r²SCAN+rVV10 predicts that Mo3WTa2N4 (space group P4mm, no. 99) has a DOS within ~0.4 eV of E_F of 0.286 states/eV per atom.

HSE06 predicts that a neutral silicon vacancy (site 1 of 3) in Ti5NbSi6 (space group Immm, no. 71) (24-atom cell) has a DOS within ~0.4 eV of E_F of 0.485 states/eV per atom.

HSEsol predicts that a calcium-for-magnesium substitution in Ga2Cu2MgSr (space group C2/m, no. 12) (1 in 4) has a DOS within ~0.4 eV of E_F of 0.366 states/eV per atom.

optB86b-vdW gives a lead-for-gallium substitution (4-fold site) in SnGa3Ni4Sr2 (space group C222, no. 21) (1 in 9) a DOS within ~0.4 eV of E_F of 0.576 states/eV per atom.

TM gives Y4Ge2N (space group I4/mmm, no. 139) a DOS within ~0.4 eV of E_F of 0.619 states/eV per atom.

r²SCAN gives Zn9Ru2La3 (space group C2/m, no. 12) a DOS within ~0.4 eV of E_F of 0.605 states/eV per atom.

LDA predicts that Ni4PtZr (space group F-43m, no. 216) has a DOS within ~0.4 eV of E_F of 1.165 states/eV per atom.

r²SCAN gives Hf8C4N3 (space group C2/m, no. 12) a DOS within ~0.4 eV of E_F of 0.229 states/eV per atom.